Calculated properties

Sodium at the lead position (next to 6 Te) in Pb₇S₂Te₅ [#2] (1 in 14) was studied in OFR2 (remark: doubtful: it includes the strain energy of another functional's geometry), where its substitution energy equals -0.4 eV. Within DFT (PBEsol), the (100) surface plane of RbCuCl₃ [#140] (14.1 Å film) (remark: doubtful: the k-mesh, or the interpolation on it, may be too coarse) is found to have a density of states within about 0.2 eV of the Fermi level of 0.133 states/eV per atom. Sc₄CN [#12] was studied in r2SCAN meta-GGA, where its energy of formation equals -1.1 eV/atom. Within r2SCAN meta-GGA, the (110) surface plane of ordered PdGe₀.₅Si₀.₅ [#99] (14.5 Å film) is found to have a mean distance to the nearest neighbour of 2.478 Å, a distance between the film's outermost nuclei of 12.45 Å and a shortest distance between two atoms of 2.404 Å.